Simulation summary

compound	space group	system	experiment	functional	result
zircon-type lutetium vanadate	-	temperature: 300	thermal conductivity 7.5 W/(m K) (single crystal, along a, undoped, approximate literature average)	Boltzmann equation in PET-MAD, on a structure that the potential relaxed and DFT didn't	mean lattice thermal conductivity at 300 K by the Boltzmann equation in a learned potential 6.58 W/(m K); lattice thermal conductivity in its best direction at 300 K by the Boltzmann equation in a learned potential 8.50 W/(m K); lattice thermal conductivity in its worst direction at 300 K by the Boltzmann equation in a learned potential 5.62 W/(m K); ratio of the best direction's lattice thermal conductivity to the worst's at 300 K by the Boltzmann equation in a learned potential 1.51; mean lattice thermal conductivity with one isotope of each element at 300 K by the Boltzmann equation in a learned potential 6.59 W/(m K); mean width of the phonons, as a share of their frequency, at 300 K by the Boltzmann equation in a learned potential 2.30 %
Ba3BiRuIrO9	Cc	-	-	time-dependent r²SCAN	main peak of electron energy loss by TDDFT 27.3 eV